DFT results

cyclo[C(CH2O)CHCHCHCH]* + O* → cyclo[C(CHO)CHCHCHCH]* + OH* on Pt(111) by harmonic transition-state theory on optB88-vdW//rev-vdW-DF2 (remark: the same calculation in rev-vdW-DF2 missed its lab check on barriers) → common logarithm of the rate constant of the forward reaction in s⁻¹ per site, at 200 °C and unit coverages 1.7, common logarithm of the rate constant of the forward reaction in s⁻¹ per site, at 300 °C and unit coverages 3.7, common logarithm of the rate constant of the forward reaction in s⁻¹ per site, at 400 °C and unit coverages 5.1, log10 of the reverse reaction rate per site in s⁻¹ at unit coverages and 300 °C -0.7
the gas-phase ligand exchange RhCl3 + GeH4 → RhHCl2 + GeH3Cl by transition-state theory with Eckart tunneling on r²SCAN-D4//ωB97X-D3(BJ) (remark: not checked against measurements; in ωB97M-V at 300 °C it's limited by collisions, so only an upper bound; a ground state's spin is unsure; needs a change of spin, so may be far slower; another path, which needs no crossing of spins, may set the rate; overstated, as the saddle lies below the reactants) → log10 of the HPL rate coefficient (cm³ molecule⁻¹ s⁻¹) on the triplet PES at 100 °C -9.5, log10 of the HPL rate coefficient (cm³ molecule⁻¹ s⁻¹) on the triplet PES at 200 °C -9.5, log10 of the HPL rate coefficient (cm³ molecule⁻¹ s⁻¹) on the triplet PES at 300 °C -9.4, log10 of the HPL rate coefficient (cm³ molecule⁻¹ s⁻¹) on the triplet PES at 400 °C -9.4
the reaction HCl* → Cl* + H* on Al/Rh-terminated RhAl(110) precovered with 6.9 Cl per nm², 1.01 nm² cell by r²SCAN+rVV10//rev-vdW-DF2 (remark: the same calculation in rev-vdW-DF2 missed its lab check on clean surfaces' barriers; any barrier to entering the layer is left out) → ETS relative to the gas-phase reactant -0.13 eV
the reaction SiH3Cl* → SiH3* + Cl* on Ni/Si-terminated NiSi(111) precovered with 1.3 iPr-amd per nm², 1.54 nm² cell, iPr-amd: N,N'-diisopropylacetamidinate by harmonic transition-state theory on RPBE//rev-vdW-DF2 (remark: an adsorbed state may be short-lived; only an estimate, as no saddle converged; the reactant is unbound in this method, so this means little) → lg(k_fwd/s⁻¹) at 200 °C 2.2, lg(k_fwd/s⁻¹) at 300 °C 3.8, lg(k_fwd/s⁻¹) at 400 °C 5.0
CH2CCH(CH2)O* → CH2CH(O)CCH* + H* on Rh(100) by rev-vdW-DF2 (remark: not checked against measurements) → reaction energy E_rxn, non-interacting separate adsorbates -0.37 eV
antipolar orthorhombic (Pbca) ZrO2 with In on 6.25% of the cation sites and compensating vacancies on 1.56% of the O sites, clamped to the polar phase's (111) plane at -2% biaxial strain, in its own lowest orientation, one quasi-random Zr30In2O63 cell by r²SCAN+rVV10 (remark: not checked against measurements) → minimum pseudocubic lattice parameter 5.014 Å, pseudocubic lattice parameter bpc, with apc ≤ bpc ≤ cpc 5.067 Å, pseudocubic long-axis length 5.221 Å
amorphous In-Zn oxide (In:Zn = 1:5), O atom (bonded to 4 Zn; 3.35 Å from the defect) at an O vacancy (charge 0; the missing O was bonded to 1 In and 3 Zn; nearest metals Zn at 1.7 Å, Zn at 1.9 Å, Zn at 2.0 Å, In at 2.6 Å and Zn at 3.1 Å) by r2SCAN (remark: not checked against measurements; a learned potential made the glass; it may ionize in a larger cell; with the core hole its sign may differ) → initial-state O 1s core-level binding energy shift relative to the O average in the defect-free film -0.22 eV, change in the atom's initial-state O 1s binding energy on introducing the defect -0.17 eV
Si DB with 3 O back-bonds near a nitrided SiO2/Si0.75Ge0.25(110) interface (Si0.75Ge0.25 strained to Si), 6.1 Å into the amorphous SiO2 from interface 1, total charge 0, reaction: Si• + HF → Si-F + H by LC-ωPBE (remark: one path at one site in one model; the released atom ends up bonded, not free; the reactants have a lower arrangement; not checked against measurements) → Ea (forward) 0.93 eV, ΔE = E_final − E_initial -1.69 eV
surface reaction MoO2Cl2_ads → MoOCl2_ads + O_ads on Mo(321) with 5.4 × 10¹⁴ cm⁻² of preadsorbed Si, surface cell area 1.11 nm² by RPBE//rev-vdW-DF2 (remark: it may split as it lands) → forward activation barrier from the adsorbed reactant 0.45 eV
amorphous In-Ga-Zn-O (In:Ga:Zn = 2:3:1), Zn atom (bonded to 4 O; 3.20 Å from the defect) at interstitial H (charge +1; as a hydroxyl; nearest metals Ga at 2.6 Å, In at 2.7 Å, In at 2.7 Å, Zn at 3.2 Å and Ga at 3.2 Å) by r2SCAN (remark: not checked against measurements; a learned potential made the glass; includes a lasting rearrangement of the glass; without the cell's charged background, about 0.2 eV higher per unit of positive charge; with the core hole its sign may differ) → initial-state Zn 1s core-level binding energy shift relative to the Zn average in the defect-free film 0.26 eV, change in the atom's initial-state Zn 1s binding energy on introducing the defect 0.05 eV
Cr adatom on Pd(111) by transition-state theory on RPBE with PBEsol's prefactor (remark: the same calculation in r2SCAN+rVV10 missed its lab check on barriers; the slab's magnetism may be an artefact; only a scale, as the barrier is under 3 kT) → adatom hop rate per path along the easy diffusion direction at 25 °C 1.4e+11 s⁻¹, adatom hop rate per path along the easy diffusion direction at 100 °C 2.5e+11 s⁻¹, adatom hop rate per path along the easy diffusion direction at 250 °C 4.7e+11 s⁻¹, adatom hop rate per path along the easy diffusion direction at 400 °C 6.7e+11 s⁻¹
baddeleyite (ZrO2), N–Al complex (N_O–Al_Zr), charge +3, spin 1/2, on the O site with 3 Zr at a mean 2.09 Å, about C1 symmetry, nucleus: N with 2 O at 1.30 to 1.35 Å, 1 Al at 1.92 Å and 1 Zr at 2.86 Å, part of the defect and with the most spin by HSE06 → p contribution to the site's PAW-sphere spin magnetisation 0.397 electrons
HfCp2NCl adsorbed on Hf/N-terminated HfN(100) by rev-vdW-DF2 → intramolecular Hf–N bond length of the adsorbed species 1.92 Å
hydrogen interstitial (H_i) in a-In-Hf-Zn-O with In:Hf:Zn = 3:1:2, sample #1, 145 atoms by r²SCAN + transition-state theory (remark: a learned potential made the glass; the activation energy is too high, to judge by measurements on In-Ga-Zn oxides) → activation energy for defect diffusion (charge +1, 100–400 °C) 1.08 eV, log10 of the diffusion pre-exponential factor D0 in cm²/s, charge state +1, 100 to 400 °C -1.9
amorphous In-Ga-Zn-O (In:Ga:Zn = 1:2:1), H atom (neighbours Ga at 1.58 Å (which has 3 O), Ga at 1.99 Å (3 O); nearest O at 2.66 and 2.67 Å) at an O vacancy holding one H (charge 0; as H on metal; the missing O was bonded to 2 Ga and 1 Zn; nearest metals Ga at 1.7 Å, Ga at 1.9 Å, Zn at 2.6 Å, Ga at 3.0 Å and Ga at 3.2 Å) by r2SCAN (remark: not checked against measurements; a learned potential made the glass; it may ionize in a larger cell; this form is never the stable one in HSE06) → ¹H a_iso 27.9 MHz, ¹H hyperfine interaction along the principal axis of weakest coupling 18.4 MHz, intermediate-magnitude principal value of the ¹H hyperfine tensor 18.7 MHz, ¹H A-tensor principal value (largest by absolute value) 46.5 MHz
initially bare (110)-oriented rutile GeO2 after replacement of 3.7 × 10¹⁴ O atoms/cm² with 2 Cl per atom removed, 1.07 nm² surface cell by r²SCAN+rVV10 (remark: sensitive to the slab's thickness) → initial-state mean Bader charge of the surface germanium atoms that go on to bond 1 added Cl 2.54 e, mean QTAIM (Bader) atomic charge of surface Ge in the modified surface, 1 added Cl attached 2.48 e, mean interatomic distance, prior to modification, along the Ge–O back bonds that stay intact, for surface Ge binding 1 added Cl 1.893 Å, mean bond distance from surface Ge carrying 1 added Cl to its back-bonded O neighbours, intact bonds, after modification 1.903 Å
MgO, Li–Li complex (Li_Mg–Li_Mg), charge -1, spin 1/2, about C2v symmetry, nucleus: O with 6 Mg at 2.10 to 2.17 Å, 2.78 Å from the atom with the most spin by HSE06 (remark: HSE06, which gave the structure, may spread the hole too far) → smallest-magnitude principal value of the ¹⁷O hyperfine tensor 5.33 MHz, principal component of A(¹⁷O) with the second-largest magnitude 5.36 MHz, ¹⁷O A-tensor eigenvalue of largest magnitude -48.6 MHz, core contribution to the ¹⁷O Fermi contact term 15.2 MHz
ordered Mg0.125Zn0.875Se in F-43m, Pd atom occupying a Zn lattice site (Pd_Zn), atomically ordered alloy, substitution at the 4b Wyckoff site, 4 neighbouring Se atoms, average site–Se distance 2.47 Å by DD-RSH-CAM → zero-phonon line energy E_ZPL for capture of an electron by the defect with charge 0 1.62 eV, Franck-Condon shift dFC for capture of an electron by a center of charge 0 0.27 eV, mean phonon energy ħω for electron capture at q = 0 25 meV, lower bound to the Huang-Rhys S factor for electron capture at a centre in charge state 0 10.7, classical electron capture barrier ΔEb (initial charge 0) 1.67 eV, peak photon energy emitted if electron capture by the 0 charge state is radiative 1.35 eV
Ru at the Σ7 (321)[-111] symmetric tilt grain boundary in fcc Cu, one solute atom per 0.96 nm² by r2SCAN (remark: this method missed its lab check) → E_seg,min (from a bulk Cu substitutional site, negative if bound) -0.15 eV
slab of hexagonal wurtzite Al0.75Y0.25N(0001) in contact on both sides with the Zr-terminated surface of short-circuited ZrB2(0001) electrodes, film of 8 cation planes, ordered alloy, rarer cation arranged in zigzag chains, ZrB2 in the AlB2 structure strained in-plane to the film, abrupt interfaces and a single domain, plane 1 at the interface P points away from by r²SCAN+rVV10 (remark: not checked against measurements; the electrode is strained by up to 5.6%) → N(EF) in cation plane 1 0.061 per eV per cation, N(EF) in cation plane 2 0.011 per eV per cation, N(EF) in cation plane 3 0.0031 per eV per cation, N(EF) in cation plane 4 0.00059 per eV per cation, N(EF) in cation plane 5 0.00026 per eV per cation, N(EF) in cation plane 6 0.0013 per eV per cation
CH3CH2OH adsorbed on Ru(0001) precovered with 11.8 F per nm², 1.02 nm² cell by optB88-vdW//rev-vdW-DF2 (remark: the same calculation in rev-vdW-DF2 missed its lab check on clean surfaces) → adsorption energy, with more negative values meaning stronger binding -1.64 eV, change in adsorption energy relative to the clean surface (positive = weaker binding) -0.77 eV
free-standing (101) slab of tetragonal (P42/nmc) Hf0.5Zr0.5O2 with 6 cation layers, indexing cell 3.6 × 3.6 × 5.2 Å, Hf–Zr alternating-plane order, bare faces, 2 In-for-Hf and 1 O vacancy per 45 Å² cell, dopants in the second cation layer from the surface by LDA on r²SCAN+rVV10 geometries (remark: the same calculation in r2SCAN+rVV10 missed its lab check; the doped film is only metastable; the doped film is only metastable with the dopants in the middle; includes a rearrangement of a face with the dopants in the middle) → E_seg(In) vs. slab center, negative means segregation is favored -0.442 eV per In
amorphous In-Ga-Zn-O (In:Ga:Zn = 1:4:1), Ga atom (bonded to 4 O; to 5 O without the defect; 3.92 Å from the defect) at interstitial H (charge -1; as a hydroxyl; nearest metals Zn at 2.4 Å, Ga at 2.4 Å, Ga at 2.4 Å, Ga at 2.5 Å and Ga at 2.7 Å) by LAK on r²SCAN geometries (remark: such values missed their lab check; a learned potential made the glass; metals trap two of the electrons, and in HSE06 such forms are almost never as stable as charge +1; includes a lasting rearrangement of the glass; the sign means little, as η is near 1) → ⁷¹Ga quadrupole coupling C_Q (eQV_zz/h) 22.0 MHz
TiN in Fm-3m, cleavage through a sheet of F on N sites in the (100) plane, 2.79 F per nm² or 1 per 4 primitive cells of the plane, neutral cell, cut between atomic planes 2.12 Å apart, with Ti and N outermost on both sides by PBEsol on rescaled r²SCAN geometries (remark: not checked against measurements) → change in rigid work of separation per F atom relative to the pure crystal -0.64 eV, σ_max of the rigid traction–separation curve (estimated at the r²SCAN peak position) 30.5 GPa, peak traction change Δσ_max/σ_max,0 relative to the pure crystal (estimated at the r²SCAN peak opening) -9.0 %
InP, H–P complex (H_i–P_In), q = +1 by r2SCAN (remark: such values missed their lab check, which had only other elements; one k-point can split like atoms by about 0.3 eV) → P 2p binding energy shift relative to defect-free bulk in the initial-state approximation (single atom 0.9 Å from the defect centre) 0.17 eV, P 2p binding energy shift relative to defect-free bulk in the initial-state approximation (single atom 2.3 Å from the defect centre) 1.86 eV, initial-state chemical shift of the In 3d binding energy with respect to the defect-free host, averaged over 3 atoms located 2.8 Å from the center of the defect 0.14 eV, initial-state chemical shift of the P 2p binding energy with respect to the defect-free host, averaged over 3 atoms located 3.8 Å from the center of the defect 0.94 eV, initial-state chemical shift of the P 2p binding energy with respect to the defect-free host, averaged over 3 atoms located 4.5 Å from the center of the defect 0.10 eV, initial-state chemical shift of the In 3d binding energy with respect to the defect-free host, averaged over 5 atoms located 4.7 Å from the center of the defect 0.43 eV
amorphous In2O3, O atom (bonded to 4 In; 3.54 Å from the defect) at an O vacancy holding one H (charge +1; as H on metal; the missing O was bonded to 4 In; nearest metals In at 2.0 Å, In at 2.3 Å, In at 2.4 Å, In at 2.8 Å and In at 4.0 Å) by r2SCAN (remark: not checked against measurements; a learned potential made the glass; without the cell's charged background, about 0.2 eV higher per unit of positive charge; with the core hole its sign may differ) → initial-state O 1s core-level binding energy shift relative to the O average in the defect-free film -0.09 eV, change in the atom's initial-state O 1s binding energy on introducing the defect 0.07 eV
SiH2Cl2 adsorbed on bare tetragonal SrTiO3(001), SrO-ended, coverage 0.83 per nm², intact by HSE06-D3//r²SCAN+rVV10 (remark: not checked against measurements; the real surface's reconstruction is left out; a bond of the surface opens) → Ead (negative values indicate attraction to the surface) -3.35 eV
In2O3 in the Ia-3 structure with 1.56% substitution of In by Lu (4.8×10²⁰ cm⁻³), neutral dopant in a periodic supercell, site coordinated by 6 O, undoped r2SCAN lattice parameters, site symmetry 2, without SOC by TASK on r²SCAN geometries (remark: not checked against measurements; another form is close in energy, and other methods may prefer it) → impurity scattering potential for electrons (rms matrix element times cell volume) at q = 0.54 Å⁻¹ and 0.99 eV from the conduction band edge 61 eV Å³
Sn-O bond breaking in Sn(CH3)2(OH)-OSn(OH)2CH3 by aqueous OH⁻, as a cluster model of a tin-oxo resist, with 3 extra water molecules treated explicitly, 1 mol L⁻¹ etchant, via hydrolysis by PBE0-D3(BJ)/SMD//B3LYP-D4 (remark: this method missed its lab check; no saddle was found, so a constrained structure stands in for it; includes the metal's uptake of water; the metal may hold too few waters; forms with a further bridge, which can be much lower, were left out) → ΔGTS relative to the free reactants for Sn–O bond scission at 25 °C -6.5 kJ mol⁻¹
Si3H8* → SiH3SiHSiH3* + H* on the Si-terminated tetragonal WSi2(112) surface with 4.0 N(CH3)2/nm² preadsorbed, surface cell area 1.24 nm² by RPBE//rev-vdW-DF2 (remark: not checked against measurements) → reaction energy E_rxn, non-interacting separate adsorbates 0.87 eV
4H-SiC in P63mc, Ga on Si's site next to interstitial C, 4H polytype, charge 0, spin 1/2, on the quasi-cubic site of Si, about Cs symmetry, nucleus: Ga with 5 C at 1.96 to 2.21 Å, part of the defect, 2.2 Å from the atom with the most spin by DD-PBE0 on HSE06 geometries (remark: the isotropic part lacks core polarization) → ⁶⁹Ga isotropic hyperfine coupling -6.63 MHz, b(⁶⁹Ga) (axial hf term, A∥ = a + 2b) -1.36 MHz
GaN, Li–Fe complex (Li_i–Fe_Ga), charge +1, spin 5/2, about Cs symmetry, nucleus: Ga with 4 N at 1.94 to 1.95 Å, 3.19 Å from the atom with the most spin, mean of 2 alike, the higher in isotropic coupling's size of 2 such by HSE06 → ⁶⁹Ga quadrupolar coupling constant CQ -2.94 MHz, quadrupole asymmetry parameter 0.44, Voronoi atomic spin population ρ 0.009 electrons, integrated s spin density inside the atomic PAW sphere 0.002 electrons, p contribution to the site's PAW-sphere spin magnetisation 0.004 electrons, d-projected spin magnetization within the atom's PAW sphere 0.004 electrons